Calculated properties

vdW-DF2 run on Ca2AuBi (Fm-3m), (110) surface, 5.3 Å film (remark: doubtful: the gap is so narrow that the bands may be crossed or inverted) finished: calculated bandgap energy = 0.06 eV